(111)-oriented aluminum with 1.2 × 10¹⁴ oxygen atoms/cm² added to its bare surface, recoil ejection of AlO from the surface, kick along the outward normal to the group AlO as a whole with ligands that it shared with its neighbours, which has 9 Al-Al and 2 O-Al bonds to the surface and whose Al lies 0.76 Å below the highest atom, 0.83 nm² cell at 0 K, one trajectory after a recoil of 11.1 eV / r²SCAN molecular dynamics / vertical displacement of AlO at 65.92 fs 3.53 Å / vertical displacement of AlO at 79.43 fs 4.01 Å / vertical displacement of AlO at 97.04 fs 4.55 Å / vertical displacement of AlO at 114.08 fs 5.03 Å